DFT results

gas-phase oxidative addition Rh(MeCp) + PH3 → RhH(MeCp)(PH2) / ωB97X-D3(BJ) / Hirshfeld charge on the Rh in the product: 0.20 e
gas-phase insertion reaction of SiF2 with RhH(CO)4 giving Rh(SiHF2)(CO)4 / ωB97X-D3(BJ) / Hirshfeld charge on the Rh in the product: 0.14 e / Hirshfeld charge on the Si in the product: 0.32 e
gas-phase reaction Rh(C2H4)(acac) + GeH4 → RhH(C2H4)(GeH3)(acac), acac: acetylacetonate / ωB97X-D3(BJ) (remark: the bond is only partly broken in the product) / Hirshfeld charge on the Rh in the product: 0.29 e